With r²SCAN + T-matrix and Boltzmann transport, we obtain for Pt_C in 4H-carborundum (4H phase, carbon k position, q = +2, 1×10²⁶ defects/m³, no scattering by free electrons or holes) (remark: this method missed its lab check on dopants that give free carriers; the defect's scattering is probably a little low) a lattice thermal conductivity perpendicular to the c axis at 300 K of 122 W/(m·K) and a κ_L ∥ c at 300 K of 104 W/(m·K).

With HSE06 (partly with r²SCAN force constants) + T-matrix and Boltzmann transport, we obtain for Y_Ge in α-germanium (Y relaxes away from the ideal site, net defect charge -1, phonon scattering by carriers not included) (remark: the same calculation in r2SCAN missed its lab check on dopants that give free carriers; rough, as it's largely extrapolated to long waves; from a small supercell, whose images affect the defect strongly; rough, as an atom is too loosely held to be harmonic) a lattice thermal conductivity at 300 K for a defect concentration of 1 × 10²¹ cm⁻³ of 7.49 W/(m·K).

With r²SCAN + T-matrix and Boltzmann transport, we obtain for Ag_Si in c-elemental silicon (+1 charge state, excluding phonon scattering by free carriers) (remark: this method missed its lab check on dopants that give free carriers; may not be converged in the phonon mesh; rough, as its electronic state depends on the k-points; sensitive to a small gap between the defect's levels) a phonon thermal conductivity at 300 K and a defect density of 1 × 10¹⁷ cm⁻³ of 162 W/(m·K), a lattice thermal conductivity at 300 K for a defect concentration of 1 × 10¹⁸ cm⁻³ of 146 W/(m·K), a lattice thermal conductivity at 300 K for a defect concentration of 1 × 10¹⁹ cm⁻³ of 101 W/(m·K) and a κ_L at 300 K with 1 × 10²⁰ defects/cm³ of 40.4 W/(m·K).

With HSE06 (partly with r²SCAN force constants) + T-matrix and Boltzmann transport, we obtain for F_C in diamond (carbon) (q = +2, 1 unpaired spin, without phonon-carrier scattering) (remark: the same calculation in r2SCAN missed its lab check on dopants that give free carriers; leaves out scattering by the defect's spin or reorientation; rough, as it's largely extrapolated to long waves; from a small supercell, whose images affect the defect strongly) a lattice thermal conductivity at 300 K for a defect concentration of 1 × 10²¹ cm⁻³ of 221 W/(m·K).

Calculations on Co_In in ZB indium monophosphide (charge state -1, 3 unpaired electrons, free-carrier scattering neglected) with r²SCAN + T-matrix and Boltzmann transport (remark: this method missed its lab check on dopants that give free carriers; the defect's scattering is probably a little low; leaves out scattering by the defect's spin or reorientation) yield a phonon thermal conductivity at 300 K and a defect density of 1 × 10¹⁷ cm⁻³ of 64.1 W/(m·K), a lattice thermal conductivity at 300 K for a defect concentration of 1 × 10¹⁸ cm⁻³ of 63.4 W/(m·K), a lattice thermal conductivity at 300 K for a defect concentration of 1 × 10¹⁹ cm⁻³ of 57.8 W/(m·K), a κ_L at 300 K with 1 × 10²⁰ defects/cm³ of 36.0 W/(m·K) and a lattice thermal conductivity at 300 K for a defect concentration of 1 × 10²¹ cm⁻³ of 15.3 W/(m·K).

With HSE06 (partly with r²SCAN force constants) + T-matrix and Boltzmann transport, we obtain for Ga on Sn's site in rutile SnO2 (P42/mnm) (charge -1, no free-carrier scattering, 1e20 defects/cm³) (remark: the same calculation in r2SCAN missed its lab check on dopants that give free carriers; the defect's scattering is probably a little low) a lattice thermal conductivity perpendicular to the c axis at 300 K of 37.7 W/(m·K) and a κ_L ∥ c at 300 K of 56.2 W/(m·K).

Calculations on Pb_Si in zincblende GeSi (F-43m, cubic) (ordered host, 1×10²⁰ defects per cm³ in charge state 0) with r²SCAN + T-matrix and Boltzmann transport (remark: this method missed its lab check; the real, disordered material conducts heat much less well) yield a lattice thermal conductivity κ_L at 300 K for a boundary mean free path of 20 nm of 8.09 W/(m·K), a lattice thermal conductivity κ_L at 300 K for a boundary mean free path of 100 nm of 16.5 W/(m·K) and a lattice thermal conductivity κ_L at 300 K for a boundary mean free path of 1000 nm of 25.8 W/(m·K).

With HSE06 (partly with r²SCAN force constants) + T-matrix and Boltzmann transport, we obtain for Rh on Mg's site in MgO (Fm-3m) (charge +1, no free-carrier scattering, 1e20 defects/cm³) (remark: the same calculation in r2SCAN missed its lab check on dopants that give free carriers; the defect's scattering is probably a little low) a lattice thermal conductivity κ_L at 300 K for a boundary mean free path of 20 nm of 17.3 W/(m·K), a lattice thermal conductivity κ_L at 300 K for a boundary mean free path of 100 nm of 26.5 W/(m·K) and a lattice thermal conductivity κ_L at 300 K for a boundary mean free path of 1000 nm of 34.9 W/(m·K).